Compound & Space group & Case & Method & Result & experimental value \\
\hline
monoclinic Pd$_{7}$Sc$_{3}$ & No. 12 & - & r2SCAN & a 14.62 angstrom; cell parameter along the b axis 4.040 angstrom; unit-cell parameter c 5.610 angstrom; ρ 9.095 g/cm³; mean distance to the closest neighbouring atom 2.730 angstrom; lattice parameter β (conventional cell) 104.1 degrees & - \\
tetragonal ordered Mg$_{0.25}$Hg$_{0.5}$Zn$_{0.25}$Te & No. 115 & - & HSE06 & a 4.548 angstrom; unit-cell parameter c 12.87 angstrom; ρ 6.248 g/cm³; mean distance to the closest neighbouring atom 2.763 angstrom; mean separation ⟨d⟩ between zinc and its 4 closest neighbors 2.693 angstrom & - \\
InAsS4 & I-4 & P substituting for As, 1 in 5 & r2SCAN & a 5.808 angstrom; unit-cell parameter c 9.258 angstrom; ⟨d$_{NN}$⟩ (dopant site, 4-fold coordination) 2.045 angstrom; relative variation of the volume per atom -1.154 % & - \\
rhombohedral Sn$_{2}$Cu$_{2}$Mg$_{2}$Sr & No. 166 & - & r2SCAN & a 4.531 angstrom; unit-cell parameter c 26.64 angstrom & - \\
Na2CdBr4 & Cmmm & - & r2SCAN & a 8.453 angstrom; cell parameter along the b axis 11.84 angstrom; unit-cell parameter c 4.103 angstrom & - \\
Nb4AlSnC2 & P-6m2 & B substituting for C, 1 in 8 & r2SCAN & a 3.181 angstrom; unit-cell parameter c 13.93 angstrom; ⟨d$_{NN}$⟩ (dopant site, 6-fold coordination) 2.223 angstrom; relative variation of the volume per atom 0.324 % & - \\
A15 niobium-germanium & - & Pb$_{\mathrm{Ge}}$ defect, 1 in 8 & r2SCAN & a 5.174 angstrom; ⟨d$_{NN}$⟩ (dopant site, 12-fold coordination) 2.978 angstrom; relative variation of the volume per atom 1.594 % & - \\
tetragonal ordered Si$_{0.5}$Ge$_{0.1}$Sn$_{0.4}$ & No. 119 & P$_{\mathrm{Si}}$ defect (site 3 of 3), 1 in 15 & r2SCAN & a 4.207 angstrom; unit-cell parameter c 29.42 angstrom; ⟨d$_{NN}$⟩ (dopant site, 4-fold coordination) 2.545 angstrom; relative variation of the volume per atom 0.090 % & - \\
rhombohedral Nb$_{3}$ZrO$_{6}$ & No. 148 & vanadium on the niobium site, 1 in 12 & HSE06 & a 8.132 angstrom; unit-cell parameter c 14.44 angstrom; ⟨d$_{NN}$⟩ (dopant site, 5-fold coordination) 2.077 angstrom; relative variation of the volume per atom -1.131 % & - \\
MgNi2Ga & - & (110) film, about 8 Å thick & PBEsol & a 4.129 angstrom; cell parameter along the b axis 5.991 angstrom; mean distance to the closest neighbouring atom 2.456 angstrom; vertical distance between the top and bottom atoms 6.612 angstrom & - \\
monoclinic Tl$_{2}$ScSbTe$_{4}$ & No. 10 & Hg$_{\mathrm{Tl}}$ defect (site 1 of 2), 1 in 8 & r2SCAN & a 7.604 angstrom; cell parameter along the b axis 4.338 angstrom; unit-cell parameter c 8.331 angstrom; ⟨d$_{NN}$⟩ (dopant site, 6-fold coordination) 3.351 angstrom; relative variation of the volume per atom -1.272 % & - \\
trigonal InGeO$_{3}$ & No. 162 & Sb$_{\mathrm{Ge}}$ defect, 1 in 6 & r2SCAN & a 5.380 angstrom; unit-cell parameter c 6.128 angstrom; ⟨d$_{NN}$⟩ (dopant site, 3-fold coordination) 1.954 angstrom; relative variation of the volume per atom 4.825 % & - \\
Ti3Co2Cu3 & P-62m & - & r2SCAN & a 6.537 angstrom; unit-cell parameter c 2.855 angstrom & - \\
tetragonal Ir$_{5}$Sc$_{4}$Y & No. 123 & Mg$_{\mathrm{Sc}}$ defect (8-fold site), 1 in 16 & r2SCAN & a 3.179 angstrom; unit-cell parameter c 16.92 angstrom; ⟨d$_{NN}$⟩ (dopant site, 8-fold coordination) 2.778 angstrom; relative variation of the volume per atom -0.548 % & - \\
cubic CuPdLaCa & No. 216 & - & r2SCAN & a 7.187 angstrom & - \\
tetragonal Rh$_{2}$MoTi$_{3}$ & No. 123 & Mn$_{\mathrm{Ti}}$ defect (8-fold site), 1 in 12 & PBEsol & a 3.085 angstrom; unit-cell parameter c 9.210 angstrom; ⟨d$_{NN}$⟩ (dopant site, 8-fold coordination) 2.658 angstrom; relative variation of the volume per atom -0.683 % & - \\
tetragonal Mn$_{2}$GdSi$_{2}$ & No. 139 & - & PBEsol & a 3.855 angstrom; unit-cell parameter c 10.27 angstrom; ρ 7.035 g/cm³; mean distance to the closest neighbouring atom 2.469 angstrom; minimum interatomic distance 2.337 angstrom & a = 3.951, c = 10.479 Å (ThCr2Si2 type, powder, X-ray diffraction) \\
Sr4BiTe2Br & I4/mmm & - & r2SCAN & a 6.675 angstrom; unit-cell parameter c 13.49 angstrom & - \\
monoclinic ordered Mg$_{0.2}$Cd$_{0.4}$Hg$_{0.4}$Te & No. 8 & - & r2SCAN & a 15.34 angstrom; cell parameter along the b axis 4.638 angstrom; unit-cell parameter c 11.33 angstrom & - \\
monoclinic Al$_{3}$Ti$_{2}$Hf$_{4}$C$_{3}$ & No. 15 & N$_{\mathrm{C}}$ defect (site 2 of 2), 1 in 6 & r2SCAN & a 9.570 angstrom; cell parameter along the b axis 5.526 angstrom; unit-cell parameter c 14.39 angstrom; ⟨d$_{NN}$⟩ (dopant site, 6-fold coordination) 2.199 angstrom; relative variation of the volume per atom -0.909 % & - \\
Sc5RhPd4 & P4/mmm & - & r2SCAN & a 3.293 angstrom; unit-cell parameter c 16.22 angstrom; ρ 7.112 g/cm³; mean distance to the closest neighbouring atom 2.834 angstrom; minimum interatomic distance 2.815 angstrom & - \\
trigonal Mo$_{3}$TaS$_{7}$Te & No. 156 & As$_{\mathrm{S}}$ defect (site 1 of 7), 1 in 28 & r2SCAN+D3(BJ) & a 3.254 angstrom; unit-cell parameter c 24.96 angstrom; ⟨d$_{NN}$⟩ (dopant site, 3-fold coordination) 2.580 angstrom; relative variation of the volume per atom 0.384 % & - \\
CsMg2Zn2As3 & P-4m2 & Ba substituting for Cs, 1 in 4 & r2SCAN & a 4.323 angstrom; unit-cell parameter c 10.36 angstrom; ⟨d$_{NN}$⟩ (dopant site, 20-fold coordination) 4.023 angstrom; relative variation of the volume per atom -2.997 % & - \\
tetragonal NiMnN$_{2}$ & No. 122 & Zn$_{\mathrm{Ni}}$ defect, 1 in 8 & r2SCAN & a 4.299 angstrom; unit-cell parameter c 8.437 angstrom; ⟨d$_{NN}$⟩ (dopant site, 4-fold coordination) 1.977 angstrom; relative variation of the volume per atom 1.148 % & - \\